Q: What does B3LYP give for Zn3MgSi2O8 (No. 5)?
A: The calculated maximum gap around the Fermi energy is 5.310 eV and the calculated gap between the highest occupied and lowest unoccupied levels is 5.310 eV.